DFT results

CrWNi10 [Cm] by GGA-PBEsol → calculated band gap 0.00 eV
Co₂FeNi₄Pt [Pmmm] by HISS → calculated band gap 0.00 eV
MgSnF6 [Fm-3m], on the lattice of MgTiF6 by HSE → calculated band gap 8.01 eV
CuSn2Sb3 [Cm], -0.5% biaxial strain in the (001) plane by GGA-PBEsol → calculated band gap 0.00 eV
Ge3SnS3Te [Amm2] by GGA-PBEsol (remark: doubtful: it relaxed to a cell whose proportions differ from the given one's by over 8%) → calculated band gap 0.00 eV
ZrS (zirconium monosulfide) [P4/nmm], (110)-plane biaxial strain: +1.5% by HSE → calculated band gap 0.00 eV; vs experimental value: unstrained ZrS (NaCl type, Fm-3m): band gap = 0 eV (a metal, no gap)
MgS₃Se₂Zn₄ [Imm2] by HSE → calculated band gap 2.95 eV
Cd₂Hg₄S₃Se₃ [Cm] by N12 → calculated band gap 0.00 eV
Ba2IrC6 [Fm-3m] by HSE → calculated band gap 0.00 eV
C₄H₁₆Cl₆N₂Pt [Immm] by HSE06+D3 → calculated band gap 3.74 eV
HgPbSe₄Sn₂ [P2/m] by GGA-PBEsol → calculated band gap 0.00 eV
GaN₂Y [R-3m] by r2SCAN-L → calculated band gap 1.80 eV
AsLiSSe [Cm] by GAM → calculated band gap 0.83 eV
Be₂MgS₅Zn₂ [R3m] by r2SCAN0 → calculated band gap 4.89 eV
double perovskite barium zinc tungstate, at the lattice parameters of Sr₂ZnWO₆ by GGA-PBEsol → calculated band gap 2.82 eV
SeO₃ (selenium trioxide) [Cmcm] by HSE06+D3 → calculated band gap 4.27 eV